First-principles data

We ran DFT-LDA on a (001) slab of BiGaO3 (No. 62) (10.8 Å thick) (remark: doubtful: it includes the strain energy of another functional's geometry) and found that its surface energy is 1.27 J/m2.

We ran MACE-MPA-0 (machine-learned potential) on a (11-20) slab of Ru7Co (No. 187) (6.7 Å thick) and found that its surface energy is 3.01 J/m2.

When a (101) slab of MgIn2Po4 (No. 121) (17.1 Å thick) is calculated with r²SCAN+D3(BJ)-ATM (remark: doubtful: it includes the strain energy of another functional's geometry), the surface energy is 0.41 J/m2.

When a (100) slab of ErRu2Si2 (No. 139) (4.1 Å thick) is calculated with DFT (PBEsol), the surface energy is 2.31 J/m2.